Compound	Symmetry	Method	Volume [Å³/atom]
K₄CdAsP	Cm	r²SCAN	33.6